First-principles data

rev-vdW-DF2 run on tetragonal Ba1 Bi2 Nb2 O9 (I4/mmm) finished: formation energy from the elements = -2.49 eV/atom
r2SCAN+rVV10 run on MnTaSe3 (P21/m) (remark: doubtful: it relaxed to a cell whose proportions differ from the given one's by over 8%) finished: formation energy from the elements = -0.86 eV/atom
GGA-PBEsol run on tetragonal Hf1 Pt5 Y4 (P4/mmm) finished: formation energy from the elements = -1.13 eV/atom
GGA-PBEsol run on orthorhombic Ca3 N1 P2 Y1 (Immm) finished: formation energy from the elements = -1.29 eV/atom
SevenNet-l3i5 (machine-learned potential) run on tetragonal Al8 Pb1 (I4/mmm) finished: formation energy from the elements = 0.09 eV/atom
r2SCAN+rVV10 run on trigonal Bi1 Ge2 Sc1 Te5 (P3m1) finished: formation energy from the elements = -0.47 eV/atom
HSE run on MnCu14Sn (P4/mmm) (remark: doubtful: it includes the strain energy of another functional's geometry) finished: formation energy from the elements = 0.00 eV/atom
HSE run on tetragonal Pd2 Sn1 U2 (P4/mbm) (remark: doubtful: it includes the strain energy of another functional's geometry) finished: formation energy from the elements = -0.79 eV/atom